Calculated properties

Within r2SCAN+rVV10, SiHMe3 adsorbed on hydroxylated β-Ga2O3(010), with 5.8 terminal OH and 5.8 bridging OH per nm² (undissociated, 0.73 molecules/nm²) is found to have an E_def(surface) of 0.10 eV, an E(adsorbate in adsorbed geometry) − E(relaxed free adsorbate) of 0.03 eV, an adsorbate-surface interaction energy E_int at the adsorbed geometry of -0.75 eV and a non-local dispersion part of the adsorption energy of -0.35 eV.
EtNH2 adsorbed on bare monoclinic ZrO2(-111) (undissociated, 0.75 molecules/nm²) was studied in r2SCAN+rVV10, where its E_def(surface) equals 0.28 eV, its E(adsorbate in adsorbed geometry) − E(relaxed free adsorbate) equals 0.04 eV, its adsorbate-surface interaction energy E_int at the adsorbed geometry equals -1.89 eV and its non-local dispersion part of the adsorption energy equals -0.31 eV.
SF6 adsorbed on amorphous HfO2 (F: 6.7 nm⁻²) (undissociated, 0.84 molecules/nm²) was studied in r2SCAN+rVV10 (remark: one small patch, and a learned potential made the glass; the surface is metastable, as it has a lower form), where its E_def(surface) equals 0.02 eV, its E(adsorbate in adsorbed geometry) − E(relaxed free adsorbate) equals 0.03 eV, its adsorbate-surface interaction energy E_int at the adsorbed geometry equals -0.59 eV and its non-local dispersion part of the adsorption energy equals -0.35 eV.
Within r2SCAN+rVV10, ZrCl4 on clean Ge(111)-(2×2) with adatoms and rest atoms (undissociated, 0.60 molecules/nm²) is found to have an E_def(surface) of 0.09 eV, an E(adsorbate in adsorbed geometry) − E(relaxed free adsorbate) of 0.34 eV, an adsorbate-surface interaction energy E_int at the adsorbed geometry of -1.45 eV, a non-local dispersion part of the adsorption energy of -0.39 eV, a ΔZPE_ads of 0.01 eV and a highest harmonic vibrational frequency of the adsorbate of 380 1/cm.